CdI2-type Cl2Mg, valence-band holes / HSE06 + SOC / Seebeck coefficient (1e+18 cm⁻³ doping, 600 K) 688 uV/K / Seebeck coefficient (1e+19 cm⁻³ doping, 600 K) 490 uV/K / Seebeck coefficient (1e+20 cm⁻³ doping, 600 K) 295 uV/K / Seebeck coefficient (1e+21 cm⁻³ doping, 600 K) 122 uV/K
Al4CN2O (I-42m) / r2SCAN / maximum phonon frequency 945 cm^-1 / maximum ωLO(Γ) 945 cm^-1 / ⟨ωph⟩ 504 cm^-1 / ΘD from the first moment of the phonon DOS 967 K / largest frequency gap in the phonon band structure 42 cm^-1 / vibrational zero-point energy 93.8 meV atom⁻¹
o-MAX AlC2Mo2Ti / r2SCAN / rms displacement of Ti along c at 298 K 0.057 Å / square root of the mean-square displacement (MSD) of Ti along an axis normal to c at 298 K 0.049 Å / rms displacement of Mo along c at 298 K 0.050 Å / square root of the mean-square displacement (MSD) of Mo along an axis normal to c at 298 K 0.053 Å / rms displacement of Al along c at 298 K 0.060 Å / square root of the mean-square displacement (MSD) of Al along an axis normal to c at 298 K 0.085 Å
KN5 (Pnma) / r2SCAN / maximum phonon frequency 1259 cm^-1 / ⟨ωph⟩ 585 cm^-1 / ΘD from the first moment of the phonon DOS 1122 K / largest frequency gap in the phonon band structure 585 cm^-1 / vibrational zero-point energy 108.7 meV atom⁻¹ / isochoric specific heat capacity (298 K) 0.790 J/g·K